According to hybrid DFT (HSE06), an O dangling bond (backed by one Si) with added F near the interface of SiO2 on Si(001) (4.0 Å deep in a-SiO2, measured from interface 1) (remark: one site in one model; the passivant doesn't stay bonded at the defect; the defect moves or rebonds away from this site) has a net spin moment, q = -1 of 1 μB, a nearest-neighbour distance of the F atom (F–Si), q = -1 of 1.657 Å, an IAO atomic charge of F for the defect in charge state -1 of -0.59 e and a Hirshfeld spin on the main spin-bearing atom, O, q = -1 of 0.82 μB.
According to a mean-field microkinetic model on rev-vdW-DF2 (worse than guessing on published processes), thermal ALD of Mo2N on Mo/N-terminated β-Mo2N(001) from MoBr4, then (CH3)2NNH2 (doses: 10 Pa for 2 s then 100 Pa for 10 s, with 5 s purges) (remark: this model missed its lab check; the model lacks some of a nitride's states, so a lack of growth may be false; growth from the precursor alone may be false; saturation is unsure, as dense layers rebuild the surface; no growth of Mo2N, with solid C favoured; that may be false, as this functional puts deposition too far uphill) has a net number of Mo atoms deposited per unit area per cycle at 200 °C of 0.00 atoms/nm², a net number of N atoms deposited per unit area per cycle at 200 °C of 0.034 atoms/nm², a net number of Mo atoms deposited per unit area per cycle at 300 °C of 0.00 atoms/nm² and a net number of N atoms deposited per unit area per cycle at 300 °C of 0.0079 atoms/nm².